Formula & Symmetry & System & Theory & Remark & Result \\
\hline
Si5C2Ge3 & R3m & neutral C vacancy (site 2 of 2), 30-atom cell & GFN1-xTB (tight binding) & - & electronic density of states near the Fermi level (within about 0.4 eV) 0.171 states/eV per atom \\
Ru2Rh3Co3 & P3m1 & Zn substituting for Rh (site 1 of 3), 16.7% Zn & DFT-PBEsol & doubtful & electronic density of states near the Fermi level (within about 0.4 eV) 1.190 states/eV per atom; spin polarisation near the Fermi level -17.95 %; net spin magnetisation per cell 10.63 μ_B \\
CsCl-type RhAl & - & nickel substitutional on rhodium, sublattice concentration 1/16 & r2SCAN+SOC & - & electronic density of states near the Fermi level (within about 0.4 eV) 0.332 states/eV per atom \\
W4Mo3 & I4/mmm & neutral W vacancy (next to 4 Mo and 4 W), 35-atom cell & r2SCAN+SOC & - & electronic density of states near the Fermi level (within about 0.4 eV) 0.502 states/eV per atom \\